Calculated properties

hydroxylated monoclinic HfO2(-111), with 2.3 terminal OH and 2.3 bridging OH per nm², reaction O-H* + O-Hf(NMe2)3* → (O)2Hf(NMe2)2* + HNMe2 (later ligand exchange; following O-H* + Hf(NMe2)4 → O-Hf(NMe2)3* + HNMe2; the grafted Hf is bonded to two O of the surface), 1.31 nm² cell / transition-state theory on rev-vdW-DF2//r2SCAN+rVV10 (remark: r2SCAN+rVV10 missed its lab check on barriers; the products lie above the transition state) / log10 of the rate constant in s⁻¹ at 100 °C: -1.8 / log10 of the rate constant in s⁻¹ at 200 °C: 1.4 / log10 of the rate constant in s⁻¹ at 300 °C: 3.5 / log10 of the rate constant in s⁻¹ at 400 °C: 5.0